Calculated properties

α-cristobalite SiO2(101) with 4.9 single silanols per nm², band of the torsion of OH bonded to Si (one mode per cell) at the reacting site before the step O-MoCl4* + BEt3 → O-MoEtCl3* + BEt2Cl (earlier: MoCl5 binds at O-H and loses Cl as HCl), 1.6 nm² cell | r2SCAN+rVV10 (remark: such values missed their lab check in r2SCAN+rVV10) | harmonic wavenumber 524 cm^-1 | harmonic wavenumber ν̃ of the deuterated analogue (D instead of H) 385 cm^-1